Compound, Space group, System, Theory, Remark, Result, observed
ZrW2MoN2(110) slab, #99, 6.4 Å thick film, r2SCAN+rVV10, -, density of states within about 0.2 eV of the Fermi energy 0.654 states/eV per atom, -
Mg2PdSn2, I41/amd, "(001) surface, 19.6 Å film", DFT-r2SCAN, -, theoretical band gap 0.0 eV, -
CdTiTeO6, #149, "neutral Cu_i, 27-atom host supercell, chemical potentials taken from the elemental phases", DFT-r2SCAN, -, formation energy 1.8 eV, -
Rh2O3(II)-type Fe2O3(100) slab, -, 6.9 Å thick film, DFT (LDA), doubtful: it includes the strain energy of another functional's geometry, E_surf 0.7 J/m2, Fe2O3 (R-3c): mean surface energy 1.357 J/m²
cubic perovskite BaMoO3, #221, "K_Ba, 1 in every 8 substituted", r2SCAN+SOC, doubtful, substitution energy 1.7 eV, -
Ir3Zn, #187, "neutral V_Zn, 36 atoms per supercell", DFT-r2SCAN, -, density of states within about 0.4 eV of the Fermi energy 0.976 states/eV per atom, -
InCdBr3(001) slab, #62, 15.1 Å thick film, HISS, -, theoretical band gap 2.7 eV, -
Sc4C2F3, #164, -, BEEF-vdW, -, formation enthalpy -2.2 eV/atom, -
BaPtIn3(100) slab, #107, 9.5 Å thick film, DFT-PBEsol, -, E_surf 0.8 J/m2, -
Ga4Te2SeS, -, "neutral Ga vacancy (site 5 of 8) in a sheet, 32-atom cell", TM, doubtful, electron affinity (EA) 5.3 eV, -
ordered Ga0.375Al0.625P, #38, "Sn_Ga (site 2 of 2), 1 in every 6 substituted", DFT (LDA), -, theoretical largest spacing between adjacent energy levels near the Fermi level 1.409 eV; theoretical gap between the highest occupied and lowest unoccupied levels 0.000 eV, -
In7GaP7Sb, Cm, "neutral In vacancy (site 5 of 7), 32-atom cell, from the pure elements", DFT-HSE06, doubtful: it includes the strain energy of another functional's geometry, formation energy 4.4 eV, -
Sc3TiIr4, P4/mmm, "(110) surface, 4.4 Å film", BLYP, -, density of states within about 0.2 eV of the Fermi energy 0.540 states/eV per atom, -
HfPd5In4, P4/mmm, "(110) surface, 4.7 Å film", PET-OMat-S (machine-learned potential), -, E_surf 0.9 J/m2, -
Ru2Co3(001) slab, #71, 12.6 Å thick film, PBEsol+SOC, -, density of states within about 0.2 eV of the Fermi energy 1.612 states/eV per atom; maximum spin magnetic moment on a single atom 1.596 μB; largest single-atom μ_orb (magnitude) 0.091 μB, -
LaScCu4(10-10) slab, #191, 14.6 Å thick film, DFT-PBEsol, -, vacuum work function 4.0 eV, -